Simulation summary

Formula; Symmetry; Case; Functional; Remark; Result
TiCu2Al; P4mm; neutral Al vacancy (site 1 of 3), 48-atom cell, from the pure elements; PBEsol; doubtful; energy of formation 2.16 eV
zinc dibromide; -; neutral V_Zn defect in a sheet, 36-atom host supercell; r2SCAN; -; "out-of-plane distance between the outermost atoms 4.623 angstrom; avg. 1NN radial relaxation around the defect (+ outward, − inward) -0.044 angstrom; maximum displacement of a host atom from its unrelaxed position 1.360 angstrom"
AuScBaS3; P2_1/m; neutral V_S defect (next to 1 Au and 2 Sc), supercell size: 48 atoms, reference: pure elements; rev-vdW-DF2; doubtful: it includes the strain energy of another functional's geometry; energy of formation 1.91 eV
MnCu2Zn6; C2/m; -; PET-OMat-S (machine-learned potential); "not the ground state; without LO-TO splitting"; highest Γ-point phonon frequency 215 cm^-1
Y6Au5Sn; Cmmm; (010) surface, 22.8 Å film; HSE06; -; electronic density of states near the Fermi level (within about 0.2 eV) 0.483 states/eV per atom
Ga2CaSiN4; I-42m; (100)-oriented surface, 12.3 Å thick film; PBEsol; -; ionization energy 5.42 eV
Bi2Sb2S3Se3; -; sheet; r2SCAN; doubtful; electron affinity (EA) 4.47 eV
In3Cu; P2_1/m; -; LDA; -; electronic density of states near the Fermi level (within about 0.2 eV) 0.378 states/eV per atom
Lu2AgLiTe4; P2/m; -; PBEsol0; doubtful: it includes the strain energy of another functional's geometry; formation energy referenced to the P-3m1 phases of LiLuTe2 and AgLuTe2 1.555 meV/atom
GaAg3Au3; P6_3/m; Ge_Ga defect, 1/4 substitution; PBEsol; doubtful; ΔE_sub 0.51 eV
LaMg3; P6_3/mmc; (0001)-oriented surface, 7.9 Å thick film; PBEsol; doubtful; electronic density of states near the Fermi level (within about 0.2 eV) 0.899 states/eV per atom
SrIr2GaSn; P4/nmm; neutral Ir vacancy (4-fold site), 30-atom cell; r²SCAN+SOC; -; electronic density of states near the Fermi level (within about 0.4 eV) 0.491 states/eV per atom
LaMg2Si2; I4/mmm; As_Si defect, doped with 10% arsenic; r2SCAN; -; "lattice constant a 4.334 angstrom; c 11.54 angstrom; avg. dopant–NN distance 2.611 angstrom; volumetric strain based on volume per atom 0.264 %"
Al6RuSi2; P-62m; (10-10)-oriented surface, 11.7 Å thick film; MS1; doubtful: it includes the strain energy of another functional's geometry; γ_surf 0.83 J/m2
B1 lead(II) sulfide; -; Ni_Pb defect, 1/16 substitution; r²SCAN+rVV10; -; "total magnetic moment per cell 2 Bohr magnetons; maximum site-projected spin moment 1.398 Bohr magnetons"
SnCuAu4Mg2; R-3m; (10-10)-oriented surface, 6.6 Å thick film; r2SCAN; -; γ_surf 0.88 J/m2
SnAlPt5; P4/mmm; neutral Pt_i defect, 28-atom host supercell; PBEsol+SOC; -; electronic density of states near the Fermi level (within about 0.4 eV) 0.453 states/eV per atom
Pt3Co2; I4/mmm; -; MEAM (force field); -; "elastic stiffness coefficient c44 116.1 GPa; Poisson's ratio from the Hill-averaged bulk and shear moduli 0.348; polycrystalline P-wave velocity 4.526 km/s; transverse elastic wave velocity in the polycrystal 2.184 km/s; elastic-constant Debye temperature TD 304.5 K"
Al2AuMg8; Immm; (001)-oriented surface, 7.1 Å thick film; r2SCAN; -; "average distance from each atom to its closest neighbor 2.854 angstrom; separation of the film's two opposite outermost atomic planes 5.380 angstrom; minimum nearest-neighbour distance 2.742 angstrom"
Sr2Pd4Zn5; Fmmm; -; SCAN+rVV10; -; electronic density of states near the Fermi level (within about 0.4 eV) 0.333 states/eV per atom
Cu3La2Ge; Fmmm; neutral V_Ge defect, 36-atom host supercell; PBEsol; -; electronic density of states near the Fermi level (within about 0.4 eV) 0.707 states/eV per atom
YNbSn; P4/nmm; (100) surface, 10.4 Å film; HISS; doubtful; electronic density of states near the Fermi level (within about 0.2 eV) 0.335 states/eV per atom
Sc10Ge3Te3; P-62m; neutral Ge_Te defect, supercell size: 32 atoms, reference: pure elements; HSE06; doubtful: it includes the strain energy of another functional's geometry; energy of formation -0.10 eV
CuCo3S8; R-3; Te_S defect (next to 3 Co and 1 S), 1/16 substitution; PBEsol; -; electronic density of states near the Fermi level (within about 0.4 eV) 0.543 states/eV per atom